| formula | space group | case | method | remark | result |
|---|---|---|---|---|---|
| Bi atom inserted into amorphous Ti$_{42}$Si$_8$N$_{50}$ | - | optimized from starting points in the largest free-volume pockets, avg. over sites | PBEsol on r2SCAN geometries | the same calculation in r2SCAN missed its lab check; a learned potential made the glass; other atoms move most in some hops; single hops understate the barrier to diffusion | smallest single-jump activation barrier 3.12 eV; solution energy at the saddle point of the lowest-barrier hop, relative to bulk Bi 3.64 eV |
| β-Ga$_2$O$_3$ | C2/m | Si$_{\mathrm{Ga}}$–Li$_{\mathrm{Ga}}$ center, charge +1, spin 1, on the Ga site with 4 O at a mean 1.84 Å and the Ga site with 4 O at a mean 1.84 Å, about C1 symmetry, nucleus: Ga with 6 O at 1.91 to 2.09 Å, 2.0 Å from the atom with the most spin | r2SCAN on HSE06 geometries | the sign means little, as η is near 1 | ⁶⁹Ga quadrupolar coupling constant C$_Q$ -17.3 MHz |
| H-terminated Si(110) (one H per surface Si atom) | - | etch step (*Si)(*SiH)SiBr2 + HBr(g) → (*SiH)SiBr3 + *SiH (HBr breaking the Si-Si back bond; once the site has reacted with 1 HBr), 1.25 nm² supercell | r2SCAN+rVV10 | - | difference in outward supercell dipole between the transition state and the starting surface (TS minus surface) 0.30 e Å; Hirshfeld atomic charge q(Br) of the reacting atom at the TS 0.09 e; Hirshfeld atomic charge q(H) of the reacting atom at the TS 0.04 e; change in the slab's outward dipole per simulation cell from the unreacted surface to the products before desorption -0.05 e Å |
| a-GaZnO (Ga:Zn = 5:1) | - | O atom (neighbours Ga at 1.87 Å (which has 4 O), Ga at 1.92 Å (4 O), Ga at 1.92 Å (4 O); 2.08 Å from the defect) at an O vacancy (charge +2; the missing O was bonded to 4 Ga; nearest metals Ga at 2.0 Å, Ga at 2.1 Å, Ga at 2.3 Å, Ga at 2.4 Å and Ga at 3.6 Å) | LAK on r2SCAN geometries | such values missed their lab check; a learned potential made the glass | ¹⁷O C_Q 7.04 MHz; quadrupolar asymmetry parameter η$_Q$ 0.18 |